DFT results

[HSE06 on r2SCAN+rVV10 geometries] Ca-substituted perovskite SrTiO3 (3 Ca on Sr sites per 8 formula units), single quasirandom atomic arrangement, relaxed to σ_ij = 0 (remark: not checked against measurements; the perovskite cell's tilts and polarity may come from its cation order): excess energy over a mechanical mixture of 0.625 perovskite SrTiO3 and 0.375 perovskite CaTiO3 = 59.7 meV per formula unit